Calculated properties

LaNb₂O₁₄Y₅ (C2/m) by DFT (PBE) (remark: doubtful: it includes the strain energy of another functional's geometry) => formation energy referenced to the Cmcm phases of La₃NbO₇ and Y₃NbO₇ -16.91 meV/atom
C₂SiTa (P3m1), neutral carbon monovacancy (V_C) (site 4 of 6), 36-atom host supercell, chemical potentials taken from the elemental phases by DFT (PBE) => E_f 2.45 eV
C₂TiZr (P4/mmm), (110) surface, d_slab = 6.8 Å by DFT (PBE) => work function φ 3.97 eV
Al₃Bi₂SbV₃ (C2) by TPSS => N(E) within ~0.4 eV of EF 0.544 states/eV per atom, spin polarisation near the Fermi level 9.58 %, largest local spin magnetic moment μ_spin 0.824 μB